Simulation summary

When CuWO4 in P-1 (+1% uniaxial strain along [010]) is calculated with DFT (PBE) (remark: doubtful), the net magnetic moment μ is 0.17 μ_B/atom.